Computed values

When the As_N defect in beta-Si3N4 (nitrogen site having 3 silicon neighbours, mean distance 1.74 Å, excess of spin-up over spin-down worth 1 μB at charge -1 and 0 μB at charge -2, charge -2 relaxed to a metastable form) is calculated with HISS (remark: one charge is never the lowest (negative U); such values missed their lab check), the emission FWHM at 0 K for hole capture in charge state -2 is 0.79 eV.
When the H_i-Sn_Ge complex in Ge (net magnetization 1 μB (q = 0), 0 μB (q = -1)) is calculated with HISS (remark: one charge is never the lowest (negative U); such values missed their lab check), the 0 K emission peak width (FWHM) for capture of a CBM electron by the 0 charge state is 0.10 eV and the emission FWHM at 0 K for hole capture in charge state -1 is 0.09 eV.
When the Ir_i defect in corundum (Al2O3) (spin state with total moment 0 μB for defect charge +3 and 1 μB for defect charge +2, metastable form of the defect at charge +2) is calculated with DD-r²SCAN (remark: the same atoms are lower as another defect; such values missed their lab check), the 0 K emission peak width (FWHM) for capture of a CBM electron by the +3 charge state is 0.85 eV and the emission FWHM at 0 K for hole capture in charge state +2 is 0.83 eV.
When the Ga_P defect in indium phosphide (InP) (net magnetization 2 μB (q = 0), 1 μB (q = -1)) is calculated with HISS (remark: the spin is unsure; such values missed their lab check), the emission FWHM at 0 K for hole capture in charge state -1 is 0.16 eV.
When the V_Hf defect in ferroelectric orthorhombic HfO2 (spin state with total moment 1 μB for defect charge -3 and 0 μB for defect charge -4, metastable form of the defect at charge -4) is calculated with HISS (remark: one charge is never the lowest (negative U); such values missed their lab check), the 0 K emission peak width (FWHM) for capture of a CBM electron by the -3 charge state is 0.60 eV and the emission FWHM at 0 K for hole capture in charge state -4 is 0.57 eV.
When the K_Ga defect in gallium nitride (GaN) (net magnetization 2 μB (q = 0), 1 μB (q = -1)) is calculated with HISS (remark: the spin is unsure; such values missed their lab check), the 0 K emission peak width (FWHM) for capture of a CBM electron by the 0 charge state is 0.43 eV and the emission FWHM at 0 K for hole capture in charge state -1 is 0.42 eV.
When the V_Si-F_C complex in 4H-SiC (C on h and Si on k, m = 0 μB at charge -1, m = 1 μB at charge -2, q = -2 in a metastable configuration) is calculated with HSE06 (remark: such values missed their lab check), the emission FWHM at 0 K for hole capture in charge state -2 is 0.46 eV.
We ran HSE06 on the Se_O defect in indium gallium zinc oxide (InGaZnO4) (space group P2/m) (cation-ordered model, O sublattice site surrounded by 1 Ga + 3 In at 2.15 Å on average, spin moment 1 μB at charge +1 and 0 μB at charge 0, higher-energy local minimum at charge +1) (remark: one charge is never the lowest (negative U); such values missed their lab check) and found that its 0 K emission peak width (FWHM) for capture of a CBM electron by the +1 charge state is 0.47 eV.
We ran HISS on the vanadium interstitial in Si (net magnetization 4 μB (q = +1), 5 μB (q = 0)) (remark: the spin is unsure; this level is far from its measurements; such values missed their lab check) and found that its emission FWHM at 0 K for hole capture in charge state 0 is 0.08 eV.
When O on N's site in BN (space group F-43m) (net spin 1 μB at charge 0 and 0 μB at charge -1) is calculated with HSE06 (remark: one charge is never the lowest (negative U); such values missed their lab check), the emission FWHM at 0 K for hole capture in charge state -1 is 0.83 eV.
When Te on O's site in β-Ga2O3 (space group C2/m) (on the O site with 3 Ga neighbours at a mean 1.91 Å, net spin 1 μB at charge +3 and 0 μB at charge +2) is calculated with HSE06 (remark: one charge is never the lowest (negative U); such values missed their lab check), the 0 K emission peak width (FWHM) for capture of a CBM electron by the +3 charge state is 0.47 eV.
When the Cu_In defect in cubic In2O3 (indium site having 6 oxygen neighbours, mean distance 2.19 Å, excess of spin-up over spin-down worth 2 μB at charge 0 and 1 μB at charge -1, charge 0 relaxed to a metastable form) is calculated with HSE06 (remark: the host also self-traps holes; such values missed their lab check), the emission FWHM at 0 K for hole capture in charge state -1 is 0.41 eV.